DFT results

When TiInO3 (space group R3c) is calculated with MACE-MPA-0 (machine-learned potential), the ΔE_f is -2.32 eV/atom.
When SrAl2TiO6 (space group R32) is calculated with DFT (PBE) (remark: doubtful: it includes the strain energy of another functional's geometry), the ΔE_f is -2.74 eV/atom.
We ran DFT (PBEsol) on GeWO5 (space group No. 107) and found that its ΔE_f is -1.77 eV/atom.
When Ba2Eu3Ge7 (space group No. 189) is calculated with PBE+U, the ΔE_f is -0.58 eV/atom.
When Y2Mn2O7 (space group No. 227) is calculated with PBE+U, the ΔE_f is -2.90 eV/atom.
We ran r²SCAN+rVV10 on MoSeTe (space group No. 164) (remark: doubtful: it includes the strain energy of another functional's geometry) and found that its ΔE_f is -0.48 eV/atom.
We ran DFT (PBE) on ZrSnO4 (space group No. 30) and found that its ΔE_f is -2.51 eV/atom.
When InGa2Sb3 (space group No. 156) is calculated with PET-OMAD-S (machine-learned potential), the ΔE_f is -0.09 eV/atom.